Formula; Space group; System; Method; Average electron speed at the Fermi level [10⁵ m/s]
cubic VCuRh2; Fm-3m, cubic; same cell size and shape as Rh2CuPb; r²SCAN-L; 2.195
L12 Ni3Ge; -; -; DFT (LDA); 1.488